Computed values

r2SCAN ΔSCF on r2SCAN+rVV10 geometries predicts that a surface O atom (bonded to 2 Al; 4.8 Å below the adsorbate-free surface's top heavy atom) beside reacted Mo(NMe2)4 (turned into C8H25MoN4 (with H from the slab, on O)) on amorphous Al2O3 with 7.2 OH per nm² (coverage 0.90 per nm²) (remark: its lab check passed, but had no case like this; one small patch, and a learned potential made the glass; the surface is metastable, as it has a lower form; other products may be lower) has an EB(O 1s) (adsorbate-free surface E_vac = 0, calibrated to one experimental line) of 534.75 eV, an O 1s core-level shift with respect to the substrate line of -1.28 eV, an initial-state contribution to the O 1s core-level shift relative to the substrate peak of -1.16 eV and a final-state contribution to the O 1s core-level shift relative to the substrate peak of -0.12 eV.

ωB97M-V//ωB97X-D3(BJ) predicts that gaseous IrCp(C2H4) (name: (cyclopentadienyl)(ethylene)iridium) has a C 2p character of the orbital vacated on vertical ionization of 56 %, an Ir 5d character of the orbital vacated on vertical ionization of 39 % and a r_rms of the orbital vacated on vertical ionisation of 1.9 Å.

ωB97X-D3(BJ) predicts that the reactant complex of the gas-phase ligand exchange Cu(iPr-amd) + SiH3N(CH3)2 → Cu(N(CH3)2) + SiH3N(C(CH3)(NCH(CH3)2))(CH(CH3)2) (singlet; iPr-amd: N,N'-diisopropylacetamidinate) has an entropy relative to the separated reactants at 298 K and 1 bar of -193.4 J/(mol K) and a Hirshfeld fragment charge (first reactant) of -0.14 e.

r2SCAN+rVV10 predicts that bis(ethylcyclopentadienyl)ruthenium adsorbed on a full inhibitor layer of methanethiol (bound by MeSH → CH3S* + ½ H2; 6.2 per nm²) on TiN(100) (clean surface) (1.78 nm² cell) (remark: not checked against measurements) has a molecular adsorption energy (negative if bound) of -0.77 eV.

PBE0-D3(BJ)//ωB97X-D3(BJ) predicts that dissociative electron attachment to gas-phase WCl3 yielding WCl2⁻ + Cl (remark: not checked against measurements; a ground state's spin is unsure) has a 0 K thermochemical threshold energy of 2.66 eV.

r2SCAN-D4//ωB97X-D3(BJ) gives gaseous BCl(AsH3) (name: (arsine)chloroboron) (remark: not checked against measurements) an anion vertical detachment energy (after anion rearrangement) of 1.07 eV.

rev-vdW-DF2 predicts that the reaction SiCl3OCH(CH3)2* → SiCl2OCH(CH3)2* + Cl* on Si/Ti-terminated C54-TiSi2(131) (axes a < b < c) (remark: this method missed its lab check) has a transition-state energy relative to the adsorbed reactant of 0.11 eV and a transition-state energy relative to the gas-phase reactant of -1.08 eV.

optB88-vdW//rev-vdW-DF2 gives the dissociation of BN(C(CH3)(NCH3))(CH3)* into Me-amd* and B* on the Cu(111) surface (Me-amd: N,N'-dimethylacetamidinate) (remark: the same calculation in rev-vdW-DF2 missed its lab check) a transition-state energy relative to the adsorbed reactant of 2.14 eV.

optB88-vdW//rev-vdW-DF2 gives O2(a) → 2 O(a) over Rh(111) (remark: not checked against measurements) a reaction energy relative to isolated adsorbed species, without coadsorbate interactions of -2.72 eV.

HSE06 gives wurtzite AlN co-doped with Mg (8.33% of cation sites) and Ti (8.33% of cation sites) (stress-free, one quasi-random Al40Mg4Ti4N48 cell) (remark: not checked against measurements) an a-axis lattice constant of 3.148 Å and a c of 4.975 Å.

PBE0-D3(BJ) predicts that gaseous NbF4(NiPr2) has a d_min(Nb-F), central atom to ligand of 1.865 Å, a longest Nb–F coordination distance at the Nb center of 1.889 Å, a r(Nb-N) between the central atom and the ligand of 1.905 Å, an IAO atomic charge at the Nb center of 2.00 e and a QTAIM charge on the central Nb of 2.94 e.

PBEsol ΔSCF on r2SCAN+rVV10 geometries gives a surface Mo atom (bonded to 10 Mo, and to Cl and Si of the adsorbate; 0.2 Å above the adsorbate-free surface's top heavy atom; one of 2 alike) beside reacted Si(nPr)Cl3 (split into C3H7Si (on Mo) and 3 × Cl (on Mo)) on adsorbate-free Mo(110) (coverage 0.89 per nm²) (remark: its lab check passed, but had no case like this; other products may be lower) a Mo 3d5/2 binding energy (referenced to the Fermi level, calibrated to one measured line) of 227.83 eV and a Mo 3d5/2 core-level shift with respect to the substrate line of -0.07 eV.

r2SCAN-D4/SMD//B3LYP-D4 with 12 explicit outer waters gives [CdF2(H2O)4] = [CdF2(OH)(H2O)3]⁻ + H⁺ in aqueous solution (remark: the same calculation in ωB97M-V/SMD missed its lab check; the method's mean absolute error on like measurements is 2.6 log units) a pK_a at 25 °C of 4.7.

CCSD(T)//PBE0-D3(BJ) gives the gas-phase reaction CH3CH(CH3)CH2CH(CH3)CH3 → CH3CH(CH3)CH2CHCH3 + CH3 (remark: not checked against measurements) a ΔH_298K of reaction of 364.5 kJ mol⁻¹.

rev-vdW-DF2//r2SCAN+rVV10 gives the etch step (*Si)3Si• + CF4(g) → (*Si)3SiF + CF3(g) (the dangling bond taking F from CF4) on slab of Si(111) whose top-layer atoms are each capped with one H (1.15 nm² cell) (remark: not checked against measurements) an initial-state adsorption energy Ead (negative for binding) of -0.13 eV, a reaction energy from separated reactants to separated products of -0.25 eV, an adsorbed product complex energy with respect to the isolated reactants of -0.42 eV and a desorption energy of the gas-phase product of 0.17 eV.

ωB97M-V/C-PCM//B3LYP-D4 gives the aqueous hydrolysis of the Si-N bond of Si(NH2)2F-NHSiH3 (Si3N4 cluster model) assisted by ethylenediamine (EDA) (3 further explicit waters, etchant at 1 mol/L, associative path) (remark: this method missed its lab check; in ωB97M-V/SMD it lies below a neighboring minimum, so is no barrier from that side) a fourth transition-state free energy with respect to infinitely separated reactants (silicon–nitrogen bond cleavage, 25 °C) of 19.5 kJ mol⁻¹.